Computed values

* baddeleyite (zirconium oxide), Mn at the Zr position, charge +2, spin 1/2, about C1 symmetry, nucleus: Zr with 7 O at 2.03 to 2.33 Å, 3.94 Å from the atom with the most spin: r2SCAN on HSE06 geometries (remark: not checked against measurements; the ground state is unsure; may be spin-contaminated) quadrupolar coupling constant of ⁹¹Zr -46.5 MHz